DFT results

GGA-PBE run on VMoF6Cl2 (Fm-3m) (remark: not the ground state) finished: density of states within about 0.2 eV of the Fermi energy = 1.123 states/eV per atom, spin polarization near the Fermi level = 98.85 %, maximum local spin moment = 2.196 μB
GGA-PBE run on TiPbO3 (Amm2) (remark: without LO-TO splitting) finished: top zone-centre optical mode = 594 cm^-1 [experiment: TiPbO3 (tetragonal, P4mm): highest zone-centre phonon = 794 cm⁻¹ (single crystal, A1(LO3) mode, Raman)]